Simulation summary

According to HSEsol, Cr3Mn4 in I4/mmm has a mean density of states in a window of roughly ±0.2 eV centred on E$_{F}$ of 0.694 states/eV per atom.

According to DFT (r2SCAN), the RuIr$_{4}$ (10$\bar{1}$1) surface in R$\bar{3}$m (4.7 Å slab) has a mean density of states in a window of roughly ±0.2 eV centred on E$_{F}$ of 1.375 states/eV per atom.

At the DFT-PBEsol level, the VMnFeGa (110) surface in F$\bar{4}$3m (8.0 Å slab) (remark: doubtful) shows a mean density of states in a window of roughly ±0.2 eV centred on E$_{F}$ of 0.799 states/eV per atom, a spin polarisation of the electronic states near the Fermi level of -37.09 % and a maximum site-projected spin moment of 2.709 μ_B.

According to BLYP, Ir2PtNiAl4 in P4mm has a mean density of states in a window of roughly ±0.2 eV centred on E$_{F}$ of 0.258 states/eV per atom.